Calculated properties

r²SCAN predicts that ZrSnS<sub>3</sub>Te [No. 3] (superlattice with 2/2 periodicity) has a mean Sn–neighbor distance (4 nearest neighbors) of 2.500 Å and a mean Zr–neighbor distance (4 nearest neighbors) of 2.504 Å.